Calculated properties

crystal & space group & case & method & result \\
\hline
(101) Pt4Fe5 surface & I4/mmm & - & DFT-r2SCAN & surface energy γ 2.07 J m⁻² \\
TaScO4 & Cmmm & - & DFT-HSE06 & computed energy band gap 4.20 eV \\
Pt3Ta & Pmmn & - & r²SCAN+rVV10 & K_0 295 GPa \\
TaCu2RbSe4 & Ama2 & - & DFT-r2SCAN & total magnetic moment per atom 0.00 μ_B/atom \\
(101) Ni2SrSi2N surface & I4/mmm & spin-unpolarized & DFT-r2SCAN & work function 2.29 eV \\
wolframite-type MnMoO4 & P2/c & - & r²SCAN+rVV10 & computed energy band gap 1.13 eV \\
ordered In0.875Ga0.125Sb & F-43m & - & r²SCAN+rVV10 & density 5.66 g/cc; formation energy with respect to competing phases 7 meV per atom; atomization energy per atom 2.94 eV per atom \\
Cs2Te4O9 & I-42d & - & DFT-HSE06 & E_f -1.20 eV per atom \\